1. tetragonal Ta₂VC₂Si [I4mm]: PBEsol (remark: doubtful) ωp ∥ c 0.616 eV, ρ0 × λ (∥ c) 269.4 10⁻¹⁶ Ω m²
2. monoclinic SnWO₅ [Cc], -3% uniaxial strain along [010]: r²SCAN largest Sn–ligand distance in the first coordination shell 2.234 Å, mean transverse strain ε_trans 0.847 %
3. BAs [P63/mmc], +1.5% biaxial strain in the (0001) plane: rev-vdW-DF2 cell parameter a 3.440 Å, unit-cell parameter c 7.322 Å, mass per unit volume 3.795 g/cm3, ⟨dNN⟩ 1.986 Å, shortest B–neighbor distance in the first coordination shell 1.986 Å, largest B–ligand distance in the first coordination shell 1.986 Å [experiment: unstrained BAs (zincblende, F-43m): density 5.22 g/cm³ (300 K)]
4. FeB-type TiSi [Pnma], +3.6% biaxial strain in the (001) plane, other dimensions held: PBEsol (remark: doubtful) average DOS within approximately ±0.2 eV of the Fermi level 0.324 states/eV per atom
5. tetragonal Ge₄C [I-4m2]: PBEsol lowest ω_opt(Γ) (< 0 if imaginary) 57.74 cm-1
6. hcp Ni [P63/mmc], -0.8% biaxial strain in the (11-20) plane: CHGNet 0.3.0 (machine-learned potential) (remark: without LO-TO splitting) maximum zone-center phonon frequency (no LO-TO splitting) 315 cm-1
7. bismoclite (BiOCl): vdW-DF-cx (remark: doubtful: it relaxed to a cell whose proportions differ from the given one's by over 8%) computed lowest direct bandgap 2.608 eV [experiment: smallest direct gap 3.5 eV (298 K, optical absorption)]
8. tetragonal ordered Cd₀.₅Zn₀.₅Te [P-4m2], -3% biaxial strain in the (001) plane: PBE lowest ω_opt(Γ) (< 0 if imaginary) 40.17 cm-1